First-principles data

According to RPBE//r2SCAN+rVV10, the removal of one surface atom as AlI(g) on aluminum (110) surface, bare before adsorption, with 4.4 × 10¹⁴ I atoms/cm² adsorbed (0.90 nm² surface cell) (remark: not checked against measurements; an upper bound) has an energy of removal at the most favourable site found, using surface ligands where any are needed of 1.81 eV.

At the r2SCAN+rVV10 level, Ni (single atom) / free-standing pristine 1L InSe (remark: not checked against measurements; a trap on the path costs more to leave) shows a penetration barrier through the sheet from the landing site of 0.85 eV.

According to r2SCAN+rVV10, the reaction N-H* + Ru(cymene)(chd) → N-Ru(cymene)(chd·H)* (Ru(cymene)(chd) = (1,3-cyclohexadiene)(p-cymene)ruthenium) on NH2/NH3-terminated AlN(0001), with NH2 on 3/4 and NH3 on 1/4 of the topmost Al atoms (1.00 nm² supercell) (remark: not checked against measurements; includes a surface proton's move; the polar slab has an unscreened field) has a reaction energy from the separated reactants to the adsorbed products, with the surface annealed of 0.39 eV.

At the r2SCAN on r2SCAN+rVV10 geometries level, a Cl atom (in Cl4Ta; bonded to Ta, and to Mo of the surface) of reacted TaCl5 (split into Cl4Ta (on Mo and O) and Cl (on Mo)) on O-covered Mo(110) (0.50 ML, threefold sites, 2×1) (θ = 0.89 nm⁻²) (remark: other products may be lower) shows an atoms-in-molecules (AIM) charge on Cl in the ground state of -0.56 e, a Bader charge of Cl with the core hole (hole charge included) of -0.01 e and a Bader electrons gained by the adsorbate upon core-hole creation (overestimates the charge transfer) of 0.63.

According to r²SCAN, an O atom (bonded to 2 In and 2 Ga; 3.42 Å from the defect) at interstitial H (charge -1; as a hydroxyl; nearest metals In at 2.8 Å, In at 2.8 Å, In at 2.9 Å, In at 3.0 Å and In at 3.1 Å) in amorphous In-Ga-Zn-O (In:Ga:Zn = 2:1:1) (remark: such values missed their lab check; a learned potential made the glass; it may ionize in a larger cell; metals trap two of the electrons, and in HSE06 such forms are almost never as stable as charge +1; includes a lasting rearrangement of the glass) has a ¹⁷O quadrupole coupling C_Q (eQV_zz/h) of -2.84 MHz and an electric field gradient asymmetry parameter of 0.40.

According to rev-vdW-DF2, the band of the bend of SiH bonded to three Si (4 modes per cell) at the reacting site before the step Si-H* + SiMe3Cl → Si-SiMe3* + HCl on Si(100)-(2×1), with one H on each dimer atom (1.2 nm² cell) (remark: not checked against measurements) has an infrared intensity I⊥ (per cell, field perpendicular to the surface plane) of 0.4 km/mol.

According to r²SCAN, an O atom (bonded to 1 Ga and 2 Zn; 3.67 Å from the defect) at interstitial H (charge -1; as a hydroxyl; nearest metals Zn at 2.5 Å, In at 2.9 Å, Ga at 3.3 Å, Ga at 3.4 Å and Zn at 3.6 Å) in amorphous InGaZnO4 of low density (4.75 g/cm³) (remark: such values missed their lab check; a learned potential made the glass; it may ionize in a larger cell; metals trap two of the electrons, and in HSE06 such forms are almost never as stable as charge +1) has a ¹⁷O quadrupole coupling C_Q (eQV_zz/h) of 4.49 MHz and an electric field gradient asymmetry parameter of 0.55.

At the r2SCAN+rVV10 level, a substrate-free film of 3 cation layers cut parallel to (11-20) from a wurtzite-type GaN crystal (P63mc) (no adsorbates) (remark: not checked against measurements) shows a mean metal–ligand bond distance ⟨d⟩ in metal layer 1 numbered from the surface and averaged over the two faces of 1.880 Å and a mean metal–ligand bond distance ⟨d⟩ in metal layer 2 numbered from the surface and averaged over the two faces of 1.953 Å.

According to PBEsol, wurtzite GaN with Ca on 16.7% of the cation sites and Nb on 8.33% of the cation sites (stress-free, one quasi-random Ga36Ca8Nb4N48 cell) (remark: not checked against measurements) has a static relative permittivity εr normal to c at constant strain of 12.07 and a κ33 (static, fixed strain) of 13.71.

At the TASK level, W substituting for In, with H added, near the a-Al2O3/a-In3GaZn2O8 interface (z = 6.5 Å into amorphous In3GaZn2O8, with z = 0 at interface 1) (remark: one site in one model; shallow levels aren't counted) shows a stable defect charge at EF − EV = 0, with EV that of a-In3GaZn2O8 of 4 e and a thermodynamically stable charge state for EF at the a-In3GaZn2O8 CBM of 3 e.

At the ωB97M-V/SMD//B3LYP-D4 with 12 explicit outer waters plus a DLPNO-CCSD(T) correction found without them level, the dissociation of C3H6O3 into H⁺ and C3H5O3⁻ in aqueous solution (ligand, in any protonation state: L-lactate) (remark: the method's mean absolute error on like measurements is 1.0 log units) shows a negative base-10 logarithm of the acid dissociation constant at 25 °C of 3.0.

According to r2SCAN+rVV10//rev-vdW-DF2, the reaction CH3C(O)2CHC(CH3)O* + O* → CH3C(O)2CHC(CH2)O* + OH* on Ru(10-11) (remark: not checked against measurements) has a reaction energy for separately adsorbed reactants and products of 0.01 eV.

According to rev-vdW-DF2, SiH2F adsorbed on Si-terminated tetragonal WSi2(112) (remark: some starts fell apart, so it may be short-lived) has a Bader charge on the adsorbate (net) of 0.00 e, a work-function difference between the surface with and without the adsorbate, one adsorbate per 1.24 nm² of 0.21 eV and a highest harmonic wavenumber of the adsorbate of 2141 cm⁻¹.

According to rev-vdW-DF2 on r2SCAN+rVV10 geometries, the reaction Si-N + HF → Si-F + H-N of one molecule with one Si-N bond in non-crystalline Si4O5N2 (one scissile bond (1.84 Å) chosen for a low-lying product state, attacked Si centre bound to 3 O and 1 N, leaving-group N bound to 3 Si at 110° and 142° to the scissile bond) (remark: barely checked against measurements; a learned potential made the glass; probably about 0.2 eV too low, to judge by coupled cluster on molecules) has an ETS (vs. free gas + empty glass) of 0.36 eV and a ΔE‡ relative to the molecule's lowest minimum beside the bond of 0.38 eV.

According to rev-vdW-DF2 on r2SCAN+rVV10 geometries, one Mg atom on free-standing monolayer 1H-WSe2 with a vacancy of one W and all its six Se neighbours (remark: the same calculation in r2SCAN+rVV10 missed its lab check; the empty opening is metastable) has an E_bind at the most favourable binding site, free-atom reference, positive when bound of 3.66 eV and a ΔE at the most stable site, relative to an adatom on the defect-free sheet of -3.41 eV.

According to ωB97M-V//r2SCAN+rVV10, the reaction N-H* + HfCl4 → N-HfCl3* + HCl (first ligand exchange) on amorphous Si3N4 with 4.3 NH2 and 4.3 NH per nm² (1.16 nm² surface cell) (remark: not checked against measurements; its edge-sharing tetrahedra may be unusually reactive; one patch of a glass that a learned potential made) has a reaction energy from separated reactants to separated products of -0.77 eV, an E_rxn with the gaseous product still adsorbed, relative to the separated reactants of -1.15 eV and a desorption energy of the gas-phase product of 0.38 eV.